Compound & Symmetry & Theory & Calculated density [g/cm^3] & Mean NN distance [angstrom] & Cell length a [angstrom] & Lattice parameter b [angstrom] & Cell length c [angstrom] & Mean bond length at the Ge site for 4-fold coordination [angstrom] \\
\hline
La$_2$Co$_4$Si$_3$Ge & Amm2 & DFT-r2SCAN & 6.839 & 2.445 & 5.599 & 5.598 & 10.39 & 2.344 \\